Simulation summary

* Zr₄Pt₄SiGe₃ (space group No. 6): r²SCAN+SOC density of states within about 0.4 eV of the Fermi level 0.252 states/eV per atom
* Ti₃Co₂Si₃ (space group No. 63), uniaxial strain ∥ [010]: +2.4%: WC density of states within about 0.4 eV of the Fermi level 0.796 states/eV per atom
* Ta2MoWS8 (space group Pmm2): DFT-LDA density of states within about 0.4 eV of the Fermi level 0.473 states/eV per atom
* V₃SnO₈ (space group No. 3): MGGAC density of states within about 0.4 eV of the Fermi level 0.171 states/eV per atom, spin polarisation near the Fermi level 99.98 %, largest spin moment on one atom 1.137 μB
* PtNi₇Si₈ (space group No. 8): r2SCAN meta-GGA density of states within about 0.4 eV of the Fermi level 0.273 states/eV per atom
* HfZr₂Mn₃ (space group No. 164), NM calculation: DFT (PBEsol) (remark: doubtful: the average over energy may be far from the value at the Fermi level itself, and can even change the other way) density of states within about 0.4 eV of the Fermi level 1.443 states/eV per atom
* ZrTi₅Fe₄Cu₂ (space group No. 139): TM density of states within about 0.4 eV of the Fermi level 0.773 states/eV per atom
* TaSi5CGe5 (space group P3m1): rSCAN density of states within about 0.4 eV of the Fermi level 0.369 states/eV per atom